{"compound": "MgZn2S3", "space_group": "I-4m2", "system": "+0.75% shear strain between [001] and [110]", "method": "evGW0@r2SCAN", "calculated band gap [eV]": 4.17}
{"compound": "CdZr3N", "space_group": "Pmmm", "method": "r2SCAN meta-GGA", "calculated band gap [eV]": 0.00}
{"compound": "La2Ni3Ge", "space_group": "P-6m2", "system": "-1% biaxial strain in the (0001) plane", "method": "DFT-LDA", "calculated band gap [eV]": 0.00}
{"compound": "Zn6S2TeSe3", "space_group": "P1", "system": "+1.5% uniaxial strain along [001]", "method": "r2SCAN meta-GGA", "calculated band gap [eV]": 1.85}